Calculated properties

We ran HSE06 on the (11-20) surface of MgZnO2 (P3m1) (6.5 Å film) and found that its IP is 6.84 eV.
When a neutral O vacancy (4-fold site) in a sheet of HAlO2 (32-atom cell) is calculated with r2SCAN+D4 (remark: doubtful), the IP is 3.32 eV.
When a freestanding sheet of boron nitride (#187) (layer count 4) is calculated with r2SCAN+rVV10 (remark: doubtful), the IP is 6.09 eV.
When a sheet of WMoO6 (Pm) (1 layer) is calculated with LDA (remark: doubtful), the IP is 8.47 eV.
We ran PBE+D3(BJ) on the (11-20) Si2GeSn surface (#160) (10.3 Å slab, dangling bonds saturated with H) and found that its IP is 4.50 eV.
When substitutional As on the Te site (site 3 of 3) in a sheet of Al2TeSe (16.7% As doping) is calculated with r²SCAN, the IP is 5.55 eV.
We ran r2SCAN+rVV10 on a freestanding sheet of ZrSSe (#160) (layer count 2) (remark: doubtful) and found that its IP is 6.39 eV.
We ran r2SCAN+D3(BJ) on a freestanding sheet of Mo2S3Te (#8) (layer count 2) (remark: doubtful) and found that its IP is 6.09 eV.
In experiments on ZnSe (F-43m), the ionisation energy is 6.82 eV (vacuum-cleaved surface). We ran LDA on the (10-10) surface of wurtzite ZnSe (P63mc) (13.8 Å film) and found that its IP is 5.84 eV.
When a sheet of AlGaCl6 (C2) (1 layer) is calculated with PBE0@PBE, the IP is 9.28 eV.
We ran r²SCAN on the (110) zinc-blende boron phosphide surface (8.0 Å thick) and found that its IP is 5.88 eV.
We ran r2SCAN+rVV10 on the (010) aluminum niobate surface (#60) (5.6 Å thick) and found that its IP is 7.78 eV.
We ran PBE on the (11-20) CdSiCTe surface (#156) (5.8 Å thick) and found that its IP is 4.38 eV.
We ran LDA on the (11-20) PbMgO3 surface (#161) (8.1 Å thick) and found that its IP is 7.13 eV.
We ran HSE06+D3(BJ) on the (11-20) AlGa2InSb4 surface (#156) (8.8 Å thick) and found that its IP is 5.22 eV.
We ran LDA on a sheet of MgNSe3 and found that its IP is 5.68 eV.